DFT results

Calculations on PtIrSi (space group F-43m) with LAK yield a formation energy per atom of -0.75 eV per atom.
With AM05, we obtain for Y3InN (space group Pm-3m) an electronic DOS in a window of about ±0.2 eV centered on the Fermi energy of 0.379 states/eV per atom, a polycrystalline shear modulus in the Voigt-Reuss-Hill approximation of 68.92 GPa, a modulus of elasticity (Hill average) of 165.2 GPa, an elastic constant C11 of 188.4 GPa, an elastic constant C12 of 42.65 GPa and an elastic constant C44 of 66.41 GPa.